DFT results

Q: What does PBEsol give for half-Heusler BiPdGd?
A: The energy to promote an f electron to empty band states (Hubbard-I limit) is 8.6 eV.

Task: estimate the PBEsol result for PdSm₂As₂ (P6₃/mmc).
Answer: energy to promote an f electron to empty band states (Hubbard-I limit) 5.7 eV

Q: What does PBEsol give for Pr$_3$AsSe$_2$ (Immm, No. 71)?
A: The energy to promote an f electron to empty band states (Hubbard-I limit) is 4.4 eV.